First-principles data

* W2GaC [R3m, No. 160], on the lattice of V2GaC: LAK DOS near E_F (about ±0.2 eV) 0.466 states/eV per atom, Fermi velocity averaged over the Fermi surface 4.526 10⁵ m/s
* VRh2Ir [Ama2]: GGA-PBEsol DOS near E_F (about ±0.2 eV) 0.531 states/eV per atom, VRH shear modulus G 169.6 GPa, aggregate Young's modulus Y (VRH) 430.4 GPa, Poisson's ratio from the Hill-averaged bulk and shear moduli 0.269, polycrystalline P-wave velocity 6.195 km/s, polycrystalline transverse sound velocity 3.485 km/s